Formula	Symmetry	Case	Functional	Remark	Optical index n	Δn
α-Bi2O5Se	-	at the r2SCAN+D4 geometry	r²SCAN	of the electrons alone, at long wavelengths	2.18	0.124
LiBa4Ta3O12	P63mc	-	PBE+D3	of the electrons alone, at long wavelengths	2.16	0.0666